Computed values

[TM] CaSrSb2As2 (#6), on the lattice of BaSrSb2As2 (remark: doubtful): DOS within ~0.2 eV of E_F = 0.264 states/eV per atom
[HISS] ScIrGa2 (Cmcm), at 1.5 GPa: DOS within ~0.2 eV of E_F = 0.430 states/eV per atom
[HISS] Rh5Sn3 (Cmmm): DOS within ~0.2 eV of E_F = 0.349 states/eV per atom
[HISS+SOC] PtAu3 (#12), -2.4% biaxial strain in the (001) plane: DOS within ~0.2 eV of E_F = 0.316 states/eV per atom, average band velocity magnitude at E_F = 9.290 10⁵ m/s, total energy per atom referenced to zero strain = 4.437 meV/atom, direction-averaged in-plane stress σ_ip (positive for tension) = -1.710 GPa